Simulation summary

PBE gives CsNaPb2Br6 in P4/mmm (remark: doubtful: it includes the strain energy of another functional's geometry) an enthalpy of formation of -1.2 eV atom⁻¹. r2SCAN predicts that NbPbSr2O6 in P4/mmm has an enthalpy of formation of -2.5 eV atom⁻¹. vdW-DF predicts that LaAlO3 in R3m (remark: doubtful: it includes the strain energy of another functional's geometry) has an enthalpy of formation of -2.6 eV atom⁻¹. Experiment gives LaAlO3 (perovskite, R-3c) a formation enthalpy of -1801.6 kJ/mol (298 K). SevenNet-l3i5 (machine-learned potential) gives Mn3AlC in Pm-3m an enthalpy of formation of -0.3 eV atom⁻¹. optB88-vdW predicts that SnCdCa2Cl8 in P4mm has an enthalpy of formation of -1.8 eV atom⁻¹. LDA predicts that Ge3TiO8 in C2/m (remark: doubtful: it includes the strain energy of another functional's geometry) has an enthalpy of formation of -2.4 eV atom⁻¹. PW91 predicts that Al6NbTa in C2/m (remark: doubtful: it includes the strain energy of another functional's geometry) has an enthalpy of formation of -0.4 eV atom⁻¹. MACE-MPA-0 (machine-learned potential) gives VNbTi2N4 in C2/m an enthalpy of formation of -1.4 eV atom⁻¹. LDA gives Au2ReCl6 in R-3 (remark: not the ground state; doubtful) an enthalpy of formation of -0.6 eV atom⁻¹. PBEsol gives Sn8S2Se3Te3 in Pmm2 (remark: doubtful: it includes the strain energy of another functional's geometry) an enthalpy of formation of -0.3 eV atom⁻¹. PBE predicts that ZnMg2S3 in P-3m1 has an enthalpy of formation of -1.1 eV atom⁻¹. PET-MAD-S 1.6 (machine-learned potential) predicts that InLiRbCsCl6 in F-43m has an enthalpy of formation of -2.0 eV atom⁻¹.